Computed values

1. Co2CuAg3Al4 (Amm2): PBEsol Ag–neighbour distance averaged over the 12 closest atoms 2.731 Å